rhombohedral Y2PdZnO6 (space group R-3, #148) by hybrid DFT (HSE06) => unit-cell edge length a 5.552 Å, cell length c 13.17 Å, density 6.316 g/cc, mean NN distance 2.033 Å, mean Y–neighbor distance (6 nearest neighbors) 2.334 Å
tetragonal MgCuP (space group P4/nmm, #129) by DFT (r2SCAN) => unit-cell edge length a 3.827 Å, cell length c 6.131 Å, density 4.395 g/cc, mean NN distance 2.486 Å, mean P–neighbor distance (9 nearest neighbors) 2.596 Å
rhombohedral PtNi3 (space group R-3m, #166) by DFT (r2SCAN) => unit-cell edge length a 2.613 Å, cell length c 24.66 Å, density 12.68 g/cc, mean NN distance 2.495 Å
orthorhombic PdSb2 (space group Pnnm, #58), -1.2% uniaxial strain along [010] by DFT (r2SCAN) => unit-cell edge length a 5.402 Å, cell length b 6.502 Å, cell length c 4.068 Å, density 8.135 g/cc, mean NN distance 2.649 Å, shortest Sb nearest-neighbour distance 2.649 Å [experiment: unstrained PdSb2 (pyrite, Pa-3): density = 8.625 g/cm³ (298 K)]